Calculated properties

reaction VOF$_{3}$(g) + e⁻ → VOF$_{2}$⁻(g) + F(g) by PBE0-D3(BJ)//ωB97X-D3(BJ) (remark: not checked against measurements) → E$_{th}$ (thermochemical, 0 K) 2.60 eV
a shorted capacitor of polar (Pca21) Hf0.5Zr0.5O2 (001) between Mo(110) electrodes, 8 cation planes thick, ordered alloy, bcc Mo strained to fit the film, abrupt single-domain model, polarization counted from cubic fluorite, polarized from bottom to top, with one O vacancy in the outermost layer at the bottom interface, one per 79 Å², neutral cell by RPBE on r²SCAN+rVV10 geometries (remark: not checked against measurements) → uncorrected energy cost of creating a vacancy, taking O$_{2}$ at 0 K as the reference state 3.72 eV
missing oxygen atom in amorphous In-Ga oxide with an In-to-Ga atomic ratio of 2:1, 180-atom model no. 8 by HSE06 (relaxed in HSE06) + transition-state theory with r²SCAN prefactors (remark: a learned potential made the glass; not checked against measurements; the highest saddle's energy is only estimated) → E$_{a}$ of defect diffusion in charge state +2, 100–400 °C 1.22 eV, log₁₀(D₀ / cm² s⁻¹) for charge state +2, 100–400 °C -1.4
the reaction CH3NC(CH2)NCH3* → CH3NC(CH2)NCH2* + H* on Si-terminated MnP-type RhSi(011) (axes b < a < c) by optB88-vdW//rev-vdW-DF2 (remark: the same calculation in rev-vdW-DF2 missed its lab check) → E$_{a}$ from the adsorbed reactant 1.08 eV
rutile TiO$_{2}$, (100) film strained 50% of the way to the lattice of RhO2, space group Pnn2, the ideal rutile cell's axes by GGA-PBEsol (remark: not checked against measurements; functionals disagree on whether it's polar; undoped rutile TiO2 comes out much too soft) → average polar displacement of Ti along a 0.000 Å, mean Ti polar displacement ⟨u$_{b}$⟩ 0.000 Å, average polar displacement of Ti along c 0.105 Å
an O vacancy with added 2 H near the interface of amorphous Al2O3 on amorphous InGaZn4O7, 0.2 Å into the amorphous Al2O3 from interface 1 by r²SCAN (remark: one site in one model; not checked against measurements) → E$_{b}$ relative to 2 free H atoms (positive if bound), at fixed charge q = 0 4.83 eV
a-InGaZnO$_{4}$ (cooling rate 3 K/ps), O atom (bonded to 2 Ga and 2 Zn; 3.01 Å from the defect) at interstitial H (charge -1; as H on metal; nearest metals In at 1.8 Å, Ga at 2.7 Å, Zn at 2.9 Å, Ga at 2.9 Å and In at 2.9 Å) by r²SCAN (remark: not checked against measurements; a learned potential made the glass; usually not the lowest form at this charge; includes a lasting rearrangement of the glass; without the cell's charged background, about 0.2 eV higher per unit of positive charge; with the core hole its sign may differ) → initial-state oxygen 1s core-electron binding energy minus its mean value in the film without defects 0.89 eV, initial-state O 1s core-level shift (CLS) from the same atom's binding energy in the pristine structure 0.07 eV
single nickel atom on free-standing graphene with a divacancy whose 4 rim carbons each carry one H by r²SCAN+rVV10 (remark: this method missed its lab check) → binding energy at the global-minimum site with respect to the free atom, positive if bound 2.25 eV, transition-state energy for penetration relative to the free atom -1.34 eV, most favorable site energy measured from bulk nickel 2.60 eV, energy relative to bulk Ni at the transition state for passing through 3.51 eV, most favorable site energy, adatom on the perfect sheet as reference -1.05 eV, transition-state energy of through-layer migration, adatom on the pristine layer as reference -0.15 eV
a-HfSiO$_{4}$, one H2O molecule, at the bottleneck in one periodic cell, closest contact 1.70 Å between H of the gas and O of the glass, opening centred 1.37 Å from the nearest atom of the undisturbed structure by rev-vdW-DF2 on r²SCAN+rVV10 geometries (remark: not checked against measurements; a learned potential made the glass; bonds of the glass change; for the intact gas, which may also react with the glass; the barrier is only a lower bound for its path) → activation energy of permeability (peak of the lowest-barrier path across the glass, gas-phase reference) 0.58 eV, E$_{TS}$ − E$_{min}$ for diffusion (TS: highest point of the easiest path through the glass, min: lowest-energy site) 1.64 eV
single W-for-Ni substitution (site depth 3.8 Å) in Ni-terminated δ-Ni$_{2}$Si(100), indexed with b < a < c by RPBE on rescaled rev-vdW-DF2 geometries (remark: the same calculation in rev-vdW-DF2 missed its lab check on pure metals; the clean slab may be magnetic) → E$_{sub}$ (W from W(s), Ni to FM Ni(s)) 1.78 eV
the reaction 2 Rh(acac)3(g) + 9 Al(CH3)3(g) → Rh2Al9(s) + 6 CH3CHCH2(g) + 6 C2H4(g) + 15/2 C2H2(g) + 12 CO(g) + 24 H2(g), acac: acetylacetonate by optB88-vdW//rev-vdW-DF2 (remark: this method missed its lab check, putting depositions too far uphill) → reaction energy (electronic) 41.08 eV, ΔG$_{rxn}$ (200 °C, each gas at 1 bar) 7.76 eV, ΔG$_{rxn}$ (300 °C, each gas at 1 bar) 2.01 eV, ΔG$_{rxn}$ (400 °C, each gas at 1 bar) -3.74 eV
Al-doped InGaZnO$_{4}$ (R3m, 4% of Zn sites, 4.9×10²⁰ cm⁻³), crystal with separate Ga and Zn layers, neutral dopants in a periodic supercell, undoped r2SCAN lattice parameters, without SOC by LAK on r²SCAN geometries (remark: not checked against measurements) → Fermi energy measured from the bottom of the conduction band in the dopant-free host with as many added electrons and a uniform neutralizing background 0.763 eV
bare Cu(111), reaction HexSH → C6H13S* + H* (by S-H scission; HexSH = hexanethiol), 0.88 nm² cell by r²SCAN+rVV10 → d$_{TS}$(S–H) of the bond cleaved in the reaction 1.67 Å, TS imaginary frequency (lower bound) 914 1/cm, zero-point energy difference between the transition state and the separated reactants -0.17 eV
hydroxyl-covered monoclinic ZrO$_{2}$(-111) with a bridging OH density of 4.5 × 10¹⁴ cm⁻², adsorbed product of the step (O)2Zr(C5H5)(NMe2)* + H2O → (O)2Zr(C5H5)(OH)* + HNMe2 (earlier: ZrCp(NMe2)3 binds at O-H and loses NMe2 as HNMe2, then the grafted group loses NMe2 as HNMe2 to another O-H), adsorbate coverage of 0.75 per nm² by r²SCAN on r²SCAN+rVV10 geometries (remark: the product may have lower forms) → adsorbate-induced vacuum level shift relative to the adsorbate-free surface 0.04 eV
C-type Y$_{2}$O$_{3}$, Ir$_\text{Y}$, 8a site, CN = 6 (O), d$_{avg}$ = 2.28 Å by r²SCAN with HSE06 band edges → zero-phonon energy for electron capture at a centre of charge +1 3.05 eV, d$_{FC}$ (electron capture, initial charge state +1) 0.85 eV, average phonon energy for electron capture in charge state +1 68 meV, lower bound on the electron–phonon coupling strength (Huang–Rhys S) for electron capture at defect charge +1 12.3, classical barrier for nonradiative electron capture in the +1 charge state 1.44 eV, 300 K emission peak width (FWHM) for capture of a CBM electron by the +1 charge state 0.61 eV
bare Rh(111), O atom (in C8H10O2Ru; bonded to C; one of 2 alike) of the adsorbed product of the step Ru(dmbd)(CO)3 → Ru(dmbd)(CO)2* + CO* (dmbd = 2,3-dimethylbutadiene), coverage 1.01 per nm² by RPBE ΔSCF on r²SCAN+rVV10 geometries (remark: its lab check passed, but had no case like this; the product may have lower forms) → O 1s core-electron binding energy (CEBE) from E$_{F}$ on a scale anchored to one measured line 530.92 eV
bare Mo(110), C atom (bonded to 2 H, O and C) of intact adsorbed EtOH, coverage 0.89 per nm² by r²SCAN on r²SCAN+rVV10 geometries → net Bader charge of the carbon atom in the ground state 0.38 e, QTAIM charge of C in the presence of the core hole, including the hole's charge -0.68 e, change in adsorbate Bader electron population from the ground state to the core-hole state (overestimates electron transfer) 0.55
single Ir adatom at a B-type step on Ir(111) with Sb in every other edge site by transition-state theory on r²SCAN+rVV10 (remark: this method missed its lab check on barriers; the search for paths was incomplete; the adatom is metastable, as it's lower once it enters or rearranges the surface; a saddle lies slightly off the traced path; the added element's arrangement is assumed) → jump rate per path parallel to the step at its foot, 25 °C 0.0040 s⁻¹, jump rate per path parallel to the step at its foot, 100 °C 3.6 s⁻¹, jump rate per path parallel to the step at its foot, 250 °C 8300 s⁻¹, jump rate per path parallel to the step at its foot, 400 °C 610000 s⁻¹
TiAl (space group P4/mmm, No. 123), diffusion of interstitial oxygen, along the fastest diffusion direction, nearly isotropic by RPBE + harmonic transition-state theory on rescaled r²SCAN geometries and vibrations (remark: not checked against measurements; run without spin, though r2SCAN would give the crystal moments; a lower path may have been missed; reaching this path from the most stable site may cost more) → log10 of the diffusion coefficient in m²/s at 100 °C -21.9, log10 of the diffusion coefficient in m²/s at 400 °C -14.8, log10 of the diffusion coefficient in m²/s at 800 °C -11.4, diffusion E$_{a}$ (local Arrhenius slope, 400 °C) 1.20 eV, log10 of the diffusion pre-exponential factor D$_{0}$ (m²/s) at 400 °C -5.8
aqueous [Fe(C2O4)(OH)(H2O)3], octahedral, sextet, ligand bound by 2 carboxyl O; ligand, in any protonation state: oxalate by B3LYP-D4/C-PCM with no outer waters → bond distance d(O–H) for the H with the most positive atomic charge 0.972 Å, ZPVE 294.3 kJ mol⁻¹, ligancy of Fe 6
solid Zr(C14H14)Cl2 (C14H14 has SMILES c1c[cH-]c(C2CCC2c2ccc[cH-]2)c1), molecular crystal, space group P21/c, Z = 4 in the primitive cell by rev-vdW-DF2 → mass per unit volume 1.789 g/cm^3, lattice parameter along the unique axis 12.028 Å
gaseous AlMe2Ph⁺, doublet, cation of: dimethyl(phenyl)aluminium by ωB97X-D3(BJ) → ZPE correction 4.378 eV
2-atom Cu cluster on bare Si0.5Ge0.5(100), with buckled dimers (p(2×2)), most favorable lying-down configuration by r²SCAN+rVV10 → shortest Cu-Cu distance in the cluster 2.39 Å, shortest adsorbate–Si(surface) distance 2.28 Å, sum of the Bader charges of the cluster atoms 0.12 e, cluster net spin magnetic moment from Hirshfeld analysis 0.0 μB, adhesion energy of the cluster to the support, without cluster relaxation energy (positive = attractive) 4.59 eV
a-InGaZnO (In:Ga:Zn = 2:1:3), In atom (bonded to 5 O; 3.52 Å from the defect) at an O vacancy (charge +2; the missing O was bonded to 2 In and 2 Zn; nearest metals Zn at 2.5 Å, Zn at 2.5 Å, In at 2.5 Å, In at 3.0 Å and Zn at 3.1 Å) by LAK on r²SCAN geometries (remark: such values missed their lab check, which had only other elements; a learned potential made the glass) → ¹¹⁵In quadrupolar coupling constant C_Q -158 MHz